First-principles data

Calculations on Na2Co(SeO4)2·2H2O [P-1] with r²SCAN+U yield an electrons per atom (filled shells, Co 3d) of 7.2, a band centre from the valence band top (filled shells, Co 3d) of -2.07 eV, an electrons per atom (filled shells, H 1s) of 0.4, a band centre from the valence band top (filled shells, H 1s) of -7.64 eV, an electrons per atom (filled shells, Se 4p) of 1.4 and a band centre from the valence band top (filled shells, Se 4p) of -5.90 eV.